Simulation summary

[r²SCAN+rVV10] a-TiO2 slab with 4.1 surface OH per nm², reaction O-H* + Ru(EtCp)2 → O-Ru(EtCp)* + EtCpH (Ru(EtCp)2 = bis(ethylcyclopentadienyl)ruthenium) at a full inhibitor layer of aniline (bound by aniline + OH* → C6H6N* + H2O; 2.7 per nm²), less one molecule per cell,, 1.46 nm² cell (remark: an unconfirmed saddle; one patch of a glass that a learned potential made): Bader charge on the reacting H atom in the transition state = 0.50 e, Bader charge on the reacting Ru atom in the transition state = 0.83 e, Bader charge on the reacting C atom in the transition state = -0.19 e